compound & space group & functional & result \\
\hline
C10H10ClNO4 & P21/m & r2SCAN+rVV10 & elastic constant (C46) 3.7 GPa \\
InFeO3 & R-3, no. 148 & r2SCAN+U & elastic constant (C15) 10.8 GPa \\
C7H12O2 & P21, no. 4 & r2SCAN+rVV10 & elastic constant (C11) 22.1 GPa; elastic constant (C12) 7.8 GPa; elastic constant (C13) 5.1 GPa; elastic constant (C22) 15.7 GPa; elastic constant (C23) 6.8 GPa; elastic constant (C33) 29.2 GPa \\
CaSn2F6 & P-1 & r2SCAN+rVV10 & elastic constant (C44) 12.9 GPa; elastic constant (C55) 18.0 GPa; elastic constant (C66) 15.3 GPa; elastic constant (C14) -0.9 GPa; elastic constant (C15) -0.6 GPa; elastic constant (C16) -0.1 GPa \\